Calculated properties

With PBEsol on HSE06 geometries, we obtain for the complex formed by a native N interstitial and a native N interstitial in wurtzite GaN (P6₃mc, No. 186) (charge +1, spin 1/2, about C1 symmetry, nucleus: Ga with 4 N at 1.85 to 2.01 Å and 2 Ga at 2.72 to 2.73 Å, 1.85 Å from the atom with the most spin) (remark: the isotropic part lacks core polarization) an isotropic hyperfine parameter a(⁶⁹Ga) of 71.6 MHz and a dipolar hyperfine coupling T(⁶⁹Ga) (A∥ = A_iso + 2T) of 3.58 MHz.